With DFT-r2SCAN, we obtain for tetragonal LiO2Tl (No. 141) a density of 8.42 g/cm³.

Calculations on monoclinic CCs2P2 (No. 12) with DFT-r2SCAN yield a density of 2.98 g/cm³, an energy above competing phases of 164 meV/atom and a cohesive energy of 3.44 eV/atom.

With r2SCAN+rVV10, we obtain for trigonal AsITe (No. 156) a density of 5.71 g/cm³, an energy above competing phases of -30 meV/atom and a cohesive energy of 2.46 eV/atom.

Calculations on rhombohedral AuC2CsN2 (No. 166) with r2SCAN+rVV10 yield a density of 3.64 g/cm³, an energy above competing phases of 194 meV/atom and a cohesive energy of 5.01 eV/atom.

With DFT-PBE, we obtain for SrZnF4 (I41/a) a density of 4.19 g/cm³, an energy above competing phases of -3 meV/atom and a cohesive energy of 4.34 eV/atom.

Calculations on Na2MgMnO4 (P2/m) with r2SCAN+U yield a density of 3.89 g/cm³ and an energy above competing phases of 0 meV/atom.

Calculations on orthorhombic Mn2Pd (No. 62) with DFT-r2SCAN yield a density of 8.11 g/cm³, an energy above competing phases of 31 meV/atom, a cohesive energy of 3.85 eV/atom and a states at Fermi level of 0.54 per eV per atom.

With r2SCAN+rVV10, we obtain for hexagonal BaS3Sr2 (No. 194) a density of 3.93 g/cm³, an energy above competing phases of 25 meV/atom and a cohesive energy of 5.01 eV/atom.

Calculations on monoclinic Hg3ITe (No. 12) with vdW-DF-cx yield a density of 8.69 g/cm³.

With r2SCAN+U+rVV10, we obtain for KPdCrF6 (F-43m) a density of 3.89 g/cm³ and an energy above competing phases of 42 meV/atom.

Calculations on BiSBr (Pnma) with DFT-r2SCAN yield a density of 6.16 g/cm³, an energy above competing phases of -29 meV/atom and a cohesive energy of 2.83 eV/atom. Measurements on it find a density of 6.83 g/cm³ (298 K, X-ray).

With DFT-r2SCAN, we obtain for cubic Mn2Te4Zn (No. 227) a density of 5.94 g/cm³, an energy above competing phases of 39 meV/atom, a cohesive energy of 2.89 eV/atom and a states at Fermi level of 0.38 per eV per atom.